Calculated properties

[GFN1-xTB (tight binding)] Ag8Pb in I4/mmm: cell volume per atom = 19 Å³ per atom
[DFT-PBEsol] AgZn5 in P4/mmm: cell volume per atom = 14 Å³ per atom
[SCAN] Ba5Bi2OSe in P4/mmm: cell volume per atom = 38 Å³ per atom
[DFT-PBEsol] ScTe₂ in Immm, +0.5% uniaxial strain parallel to [010]: cell volume per atom = 26 Å³ per atom
[DFT-PBEsol] ZrNiCuIn in F-43m: cell volume per atom = 16 Å³ per atom
[DFT-PBEsol] Mg₂Co₂Si₃ in C2/m: cell volume per atom = 14 Å³ per atom
[SevenNet-0 (machine-learned potential)] GeSi₁₀C₅ in P3m1, at 4 GPa: cell volume per atom = 13 Å³ per atom
[DFT-HSE06] In₂SSe₂ in I4₁md, at 2 GPa: cell volume per atom = 31 Å³ per atom
[DFT-PBEsol] NiIr2Se4 in C2/m: cell volume per atom = 18 Å³ per atom
[DFT-r2SCAN] Sr₃MnN₃ in P6₃/m, spin-paired calculation: cell volume per atom = 19 Å³ per atom
[DFT-r2SCAN] Ce2CoRuSi2 in P-4m2: cell volume per atom = 19 Å³ per atom
[vdW-DF-C09] Pt₅CuP in P4/mmm, -0.75% isotropic strain within the (001) plane: cell volume per atom = 15 Å³ per atom
[DFT-PBEsol] Ta₂RuSi₂ in P4/mbm: cell volume per atom = 15 Å³ per atom
[PET-OMat-S (machine-learned potential)] Hf₂IrPtCu₂Al₂ in P4̄m2: cell volume per atom = 16 Å³ per atom
[DFT-HSE06] Hf5Al2N3 in R-3m: cell volume per atom = 15 Å³ per atom
[DFT (LDA)] TaCrAl6 in P4/mmm: cell volume per atom = 14 Å³ per atom